{"compound": "gaseous ZrCl3(OCH2CF3)", "system": "name: trichloro(2,2,2-trifluoroethoxo)zirconium", "method": "G0W0@ωB97X-D3(BJ)//ωB97X-D3(BJ)", "remark": "not checked against measurements", "IE of occupied level 7, numbered from the top with degenerate levels merged [eV]": 13.3, "IE of occupied level 8, numbered from the top with degenerate levels merged [eV]": 13.4, "IE of occupied level 9, numbered from the top with degenerate levels merged [eV]": 15.3, "IE of occupied level 10, numbered from the top with degenerate levels merged [eV]": 15.8, "IE of occupied level 11, numbered from the top with degenerate levels merged [eV]": 16.1, "IE of occupied level 12, numbered from the top with degenerate levels merged [eV]": 17.1}
{"compound": "Hf0.5Zr0.5O2:Tb (Pca2₁, 6.25% cation-site substitution, 1.56% of O sites vacant for charge balance)", "system": "fully relaxed at zero stress, one Hf15Zr15Tb2O63 special quasirandom structure, uniform switching path that exchanges the polar and spacer layers", "method": "DFT (PBEsol)", "remark": "not checked against measurements", "ΔE_sw (switching barrier) [meV per formula unit]": 46.0, "energy of the polarization-reversed state with respect to the starting state, for a fixed dopant arrangement [meV per formula unit]": 17.6, "P_s along c (ΔP/2) [μC cm⁻²]": 48.9}
{"compound": "reaction 7/3 Ru(s) + Ru(hfac)2(CO)2(g) → 9 C(s) + 10/3 RuF3(g) + 3 CO2(g) + 2 HF(g)", "system": "hfac: hexafluoroacetylacetonate", "method": "optB88-vdW//rev-vdW-DF2", "remark": "this method missed its lab check, putting depositions too far uphill", "reaction energy (electronic) [eV]": 5.79, "Gibbs free energy change at 200 °C for gaseous reactants and products each at 1 bar [eV]": -0.93, "Gibbs free energy change at 300 °C for gaseous reactants and products each at 1 bar [eV]": -2.22, "Gibbs free energy change at 400 °C for gaseous reactants and products each at 1 bar [eV]": -3.50}
{"compound": "zinc-blende GaAs", "space_group": "F-43m, cubic", "system": "Os incorporated on the Ga sublattice, charge 0, spin 1/2, about C3v symmetry, nucleus: Os with 4 As at 2.38 to 2.40 Å, part of the defect and with the most spin", "method": "r²SCAN on HSE06 geometries", "remark": "sensitive to the k-mesh", "spin-up minus spin-down electron count in the atom's Voronoi cell [electrons]": 0.498}
{"compound": "OH-terminated α-cristobalite SiO2(101) with 4.9 single Si-OH groups per nm²", "system": "band of the C-C stretch of CH3 bonded to C (mixed with the rock of CH3 bonded to C; the higher in wavenumber of 2 such; one mode per cell) at the reacting site before the step O-Hf(NEtMe)(OH)2* + H2O → O-Hf(OH)3* + HNEtMe (earlier: Hf(NEtMe)4 binds at O-H and loses NEtMe as HNEtMe, then H2O replaces the grafted group's NEtMe with OH, releasing HNEtMe (twice)), 1.6 nm² surface cell", "method": "DFT (PBEsol)", "⟨d⟩ of the stretching bonds [Å]": 1.524}
{"compound": "(001)-oriented monoclinic HfO2 on amorphous SiO2", "system": "O atom (bonded to 3 Si at 1.79 to 1.80 Å; 4.9 Å from the defect's centre; 4.7 Å into the amorphous SiO2 from the interface) at an O vacancy (charge +2; 2.0 Å into the amorphous SiO2 from the interface) in a stack", "method": "PBEsol ΔSCF on HSE06 geometries", "remark": "atoms' shifts narrowly missed their lab check; one small model of the interface; atoms move off their sites", "O 1s chemical shift relative to the same atom in the absence of the defect [eV]": 2.91, "initial-state component of the O 1s CLS vs. the same atom in the defect-free cell [eV]": 3.37, "final-state (screening) contribution to the O 1s binding energy shift relative to the same atom in the defect-free structure [eV]": -0.46}
{"compound": "Cu-for-Mo substitution at the coincidence interface of Si-terminated 3C-SiC(111) on tetragonal MoSi2(110)", "system": "Γ = 1/0.71 atoms/nm², 4:9 interface supercell, twisted by 0.1°, SiC lattice strained -2% and -2.3%", "method": "r2SCAN meta-GGA", "remark": "not checked against measurements; an idealized interface, with no sites tried inside the SiC", "solute segregation energy to the energetically preferred site from a substitutional site in bulk MoSi2 (negative if bound) [eV]": -2.15}
{"compound": "bixbyite In2O3", "space_group": "Ia-3, cubic", "system": "Ga–Mo complex (Ga_In–Mo_In), charge +2, spin 1/2, on the In site with 6 O at a mean 2.19 Å and the In site with 6 O at a mean 2.19 Å, about C1 symmetry, nucleus: In with 6 O at 2.15 to 2.35 Å, 3.36 Å from the atom with the most spin", "method": "PBEsol on HSE06 geometries", "remark": "the isotropic part lacks core polarization", "isotropic hyperfine coupling constant a_iso for ¹¹⁵In [MHz]": 108, "¹¹⁵In dipolar hyperfine coupling T (A∥ = A_iso + 2T) [MHz]": 0.66}
{"compound": "gas-phase dissociative electron attachment e⁻ + Zr(SiH3)(NMe2)3 → Zr(NMe2)3⁻ + SiH3", "method": "B2GP-PLYP-D3(BJ)//ωB97X-D3(BJ)", "remark": "not checked against measurements", "thermodynamic threshold (T = 0 K) [eV]": 2.74}
{"compound": "a-In–Ga–Zn–O with cation ratio In:Ga:Zn = 1:1:2", "system": "Zn atom (neighbours O at 2.03, 2.03, 2.05 and 2.15 Å; H at 1.76 Å; nearest metal Zn at 2.75 Å; 1.76 Å from the defect) at interstitial H (charge -1; as H on metal; nearest metals Zn at 1.8 Å, Zn at 1.8 Å, Zn at 2.5 Å, Zn at 2.7 Å and In at 3.0 Å)", "method": "r²SCAN ΔSCF", "remark": "not checked against measurements; a learned potential made the glass; usually not the lowest form at this charge; without the cell's charged background, about 0.2 eV higher per unit of positive charge", "Zn 2p core-level shift (CLS) from the mean Zn binding energy in the pristine film [eV]": -0.23}
{"compound": "isolated Co adatom on Mo(110) with 25% Bi in the top layer", "method": "transition-state theory on PBEsol with r²SCAN+rVV10's prefactor", "remark": "not checked against measurements; the adatom is metastable, as it's lower once it enters or rearranges the surface; functionals disagree on its spin; the added element's arrangement is assumed", "Γ_hop per path in the easiest direction at 25 °C [s⁻¹]": 4e-08, "Γ_hop per path in the easiest direction at 100 °C [s⁻¹]": 0.00043, "Γ_hop per path in the easiest direction at 250 °C [s⁻¹]": 18, "Γ_hop per path in the easiest direction at 400 °C [s⁻¹]": 6300}
{"compound": "diamond (C)", "system": "S–C complex (S_C–C_i), charge +2, C1 symmetry, local vibrational mode: the 3rd highest of 3 found about its light atoms, mostly of atoms other than the defect's C", "method": "r2SCAN meta-GGA", "proportion of the vibrational mode's kinetic energy localised on one carbon atom 1.45 Å from the defect's carbon": 0.50, "kinetic energy distribution (KED) fraction for one carbon atom in the vicinity of the defect": 0.31, "mode kinetic energy fraction on the defect C": 0.07, "proportion of the vibrational mode's kinetic energy localised on one carbon atom 1.30 Å from the defect's carbon": 0.04}
{"compound": "prereaction complex for the ligand exchange MoO2Cl2(g) + Ga(CH3)3(g) → MoO2(CH3)Cl(g) + Ga(CH3)2Cl(g)", "system": "singlet state", "method": "r²SCAN-D4//ωB97X-D3(BJ)", "remark": "not checked against measurements", "enthalpy at 298 K with respect to the infinitely separated reactants [kJ/mol]": -27.9}
{"compound": "Si(100)-(2×1):F with F–Si–Si–F dimers", "system": "Si atom (in H2ISi; bonded to 2 H and I, and to F of the surface) of reacted SiH2I2 (split into FH2ISi (with F from the slab, with no bond to the surface) and I (on Si)), adsorbed at an areal density of 0.85/nm²", "method": "HSE06 ΔSCF on r²SCAN+rVV10 geometries", "remark": "not checked against measurements; other products may be lower", "ΔBE(Si 2p3/2) vs. Si bonded to 2 H and 2 I in SiH2I2(g) [eV]": -0.06}
{"compound": "Ta(110) with 0.8 Cl per nm² on its terrace", "system": "etch step *TaOCl2 + *Cl → TaOCl3(g) (the Ta is an adatom, and takes Cl from the terrace), 1.23 nm² cell", "method": "r²SCAN+rVV10", "TS Bader partial charge on the reacting Ta atom [e]": 1.18, "TS Bader partial charge on the reacting Cl atom [e]": -0.72}
{"compound": "interstitial H near the interface of Si2N2O on Si(001)", "system": "0.5 Å into the Si from interface 1, bonded to 1 Si at charge +1, bonded to 1 Si at charge -1, Fermi level at the VBM of Si, against H2 molecules", "method": "HISS", "remark": "one site in one model; not converged with the cell's size; not checked against measurements", "formation energy of the defect with charge q = -1 [eV]": 1.59}
{"compound": "Rh_5 cluster on the clean m-WO3(001) surface", "system": "most stable 3D or vertical isomer", "method": "r²SCAN+rVV10", "remark": "the program warned about an electronic state", "d_min(Rh-Rh) in the cluster [Å]": 2.36, "d_min to surface O [Å]": 2.03, "cluster charge by Bader (QTAIM) partitioning [e]": 1.46, "μ_spin(cluster), Hirshfeld [μ_B]": 1.0, "binding energy of the cluster to the surface, relative to the free cluster in the same frozen geometry (positive if bound) [eV]": 6.44}
{"compound": "a free-standing (001) film of 6 cation layers cut from monoclinic (P21/c) HfO2", "system": "2×1 cell, bare, doped with 1 Ba for Hf and 1 O vacancy per 53 Å² cell, dopants in the second cation layer", "method": "r²SCAN+rVV10", "remark": "not checked against measurements", "mean bond-vector displacement upon doping in cation plane 1 from the face nearest the dopants [Å]": 0.84, "mean bond-vector displacement upon doping in cation plane 2 from the face nearest the dopants [Å]": 0.85, "mean bond-vector displacement upon doping in cation plane 3 from the face nearest the dopants [Å]": 0.29, "mean bond-vector displacement upon doping in cation plane 4 from the face nearest the dopants [Å]": 0.13, "mean bond-vector displacement upon doping in cation plane 5 from the face nearest the dopants [Å]": 0.07, "mean bond-vector displacement upon doping in cation plane 6 from the face nearest the dopants [Å]": 0.05}
{"compound": "β-Si3N4(0001) with 6.0 NH2 and 6.0 NH per nm²", "system": "reaction N-H* + In(NMe2)3 → N-In(NMe2)2* + HNMe2 (first ligand exchange), 1.50 nm² cell", "method": "transition-state theory on r²SCAN+rVV10", "remark": "this method missed its lab check on barriers", "log10(k/s⁻¹) from the adsorbed state at 100 °C": 7.3, "log10(k/s⁻¹) from the adsorbed state at 200 °C": 8.5, "log10(k/s⁻¹) from the adsorbed state at 300 °C": 9.2, "log10(k/s⁻¹) from the adsorbed state at 400 °C": 9.8}
{"compound": "w-AlN", "system": "Be–Y complex (Be_Al–Y_Al), charge 0, spin 1/2, about C1 symmetry, nucleus: Al with 4 N at 1.85 to 1.92 Å, 1.92 Å from the atom with the most spin", "method": "r²SCAN on HSE06 geometries", "²⁷Al nuclear quadrupole coupling constant (NQCC) [MHz]": -5.42, "spin-up minus spin-down electron count in the atom's Voronoi cell [electrons]": -0.004}
{"compound": "RhAl intermetallic", "space_group": "Pm-3m, cubic", "system": "silicon impurity atoms dissolved, rich limits from the elemental reference phases or the onset of spontaneous vacancy formation, neglecting secondary compound phases", "method": "optB86b-vdW on r²SCAN geometries", "remark": "the same calculation in r2SCAN missed its lab check", "Rh-rich equilibrium activation enthalpy of diffusion via V_Al, with its most stable site as the zero of energy [eV]": 1.79, "equilibrium activation energy Q for diffusion via Al vacancies in the Al-rich limit, measured from its lowest-energy site [eV]": 3.52}
{"compound": "Ru(10-10) (clean surface)", "system": "ordered monolayer of the amine C4H11N (R-NH2 → RNH2*, R = butyl)", "method": "BEEF-vdW on rev-vdW-DF2 geometries", "remark": "this kind of calculation missed its lab check", "grafting density that minimizes the energy per molecule (candidates 3.49 and 4.36) [molecules/nm²]": 3.49}
{"compound": "polar orthorhombic (Pca21) HfO2 with Y on 6.25% of the cation sites and compensating vacancies on 1.56% of the O sites", "system": "(001) film at +2% biaxial strain, one quasi-random Hf30Y2O63 cell, uniform polarization reversal with the polar and spacer layers swapping roles", "method": "DFT-LDA", "remark": "not checked against measurements; probably an upper bound", "ΔE_sw (switching barrier) [meV per formula unit]": 28.4}
{"compound": "zinc-blende CdTe", "space_group": "F-43m, cubic", "system": "Os incorporated on the Cd sublattice, q = +2", "method": "r2SCAN meta-GGA", "⟨q_Bader⟩ over 4 Te atoms at 2.6 Å from the defect centre [e]": -0.31, "⟨q_Bader⟩ over 11 Cd atoms at 4.6 Å from the defect centre [e]": 0.59}